First-principles data

## Ca5Zn4Ga (No. 123), (1 0 1) surface, 10.6 Å film
PBEsol results
theoretical band gap: 0.0 eV

## Sr2MgIn3Al4 (No. 115)
TM results
average DOS within approximately ±0.4 eV of the Fermi level: 0.285 states/eV per atom